DFT results

[DFT (r2SCAN)] La2Ga2Sn3 in C2/m: volume = 27.5 Å3/atom
[r²SCAN+U] Cu3MgV4O14 in P1 (remark: without scattering by spins): κ_ph,a (300 K, r2SCAN+U BTE) = 1.57 W/m·K, lattice contribution to the thermal conductivity along b at 300 K (Peierls–Boltzmann equation, r2SCAN with a Hubbard U correction) = 1.53 W/m·K, c-axis lattice thermal conductivity at 300 K from the Boltzmann transport equation with r2SCAN+U = 1.85 W/m·K, maximum directional κ_L at 300 K from the r2SCAN+U phonon Boltzmann transport equation = 1.93 W/m·K, average lattice thermal conductivity of the isotopically pure crystal at 300 K (BTE, r2SCAN+U) = 1.58 W/m·K
[the Boltzmann equation for a metal (on r²SCAN's electron-phonon coupling, with PBEsol's spin-orbit correction)] ordered Hf0.25Ti0.75N in Pm-3m: electron mean free path λ at 300 K (r2SCAN, with any SOC correction) = 3.1 nm, phonon-limited electrical resistivity at 300 K = 21.10 micro-ohm cm, line resistivity at 8 nm linewidth and 300 K (square cross-section, r2SCAN with any spin-orbit coupling correction) = 26.0 micro-ohm cm, electron Drude lifetime τ_D at T = 300 K from r2SCAN, with spin–orbit correction if any = 4.0 fs, ρ_max/ρ_min over directions (r2SCAN, SOC-corrected where applicable) = 1.00, phonon-limited resistivity at 300 K along the most conductive direction (r2SCAN, with any spin-orbit correction) = 21.10 micro-ohm cm
[DFT (r2SCAN)] YCoGa3Ge in Cmcm: formation energy per atom = -0.45 eV per atom
[Boltzmann transport with scattering in proportion to the density of states (r²SCAN's bands fitted to HSE06's, with spin-orbit coupling)] CuSbS in Pnma, temperature: 300, bands: hse06, doping: 19: thermopower at n = 10¹⁹ cm⁻³ and T = 300 K with a scattering rate proportional to the density of states = -261 μV/K, p-type Seebeck coefficient S (10¹⁹ cm⁻³, 300 K, DOS-proportional scattering) = 145 μV/K
[DFT (r2SCAN)] SnS2 in P4_2/mnm: volume = 23.5 Å3/atom
[r²SCANh] CuHg2BS4 in I-42m: calculated min. direct gap = 1.42 eV, calculated band gap including spin-orbit coupling = 1.15 eV, volumetric mass density = 6.45 g/cm3, energy above the convex hull of competing phases = 75 meV/atom
[B3LYP] ZnS in R3m: calculated E_gap = 3.39 eV; vs experimental value: ZnS (phase not stated): band gap = 3.54 eV (bulk)